First-principles data

CmMoO4Cl (Pc, monoclinic); r2SCAN; ⟨q_Bader⟩(Cm) 2.23 e; mean Bader effective charge QB of Mo 2.80 e; mean Bader effective charge QB of O -1.07 e; mean Bader effective charge QB of Cl -0.73 e